Within rev-vdW-DF2, the elementary step Al(CH$_{2}$CHCH$_{2}$)Cl* + * → AlCl* + CH$_{2}$CHCH$_{2}$* on Al-terminated Ni$_{2}$Al$_{3}$(10-11) is found to have a Al-C distance in the transition state (breaking bond) of 2.76 Å, a magnitude of the transition state's imaginary frequency (rigid slab) of 65 cm-1 and a zero-point correction to the forward barrier of 0.01 eV.
Within rev-vdW-DF2, loss of cyclopentadienyl from Al(N(CH$_{3}$)$_{2}$)2(Cp)* to give Al(N(CH$_{3}$)$_{2}$)2* and (Cp)* on the Al termination of NiAl(100) is found to have a Al-C distance in the transition state (breaking bond) of 2.49 Å, a magnitude of the transition state's imaginary frequency (rigid slab) of 328 cm-1, a net Bader charge on the adsorbate in the transition state of -2.97 e and a zero-point correction to the forward barrier of -0.12 eV.
Within rev-vdW-DF2, the formation of Al(CH3CH(CH2)CH3)2* and (Cp)* from Al(CH3CH(CH2)CH3)2(Cp)* on RuAl(110) terminated by both Al and Ru atoms is found to have a Al-C distance in the transition state (breaking bond) of 2.77 Å, a magnitude of the transition state's imaginary frequency (rigid slab) of 127 cm-1, a net Bader charge on the adsorbate in the transition state of -0.04 e and a zero-point correction to the forward barrier of 0.03 eV.
the reaction Al(CH3CH(CH2)CH3)* + H* → Al* + CH3CH(CH3)CH3* on Al-terminated D023-ZrAl3(110) was studied in rev-vdW-DF2, where its Al-C distance in the transition state (breaking bond) equals 2.23 Å, its C-H distance in the transition state (forming bond) equals 1.46 Å, its magnitude of the transition state's imaginary frequency (rigid slab) equals 1340 cm-1, its net Bader charge on the adsorbate in the transition state equals -0.24 e and its zero-point correction to the forward barrier equals -0.02 eV.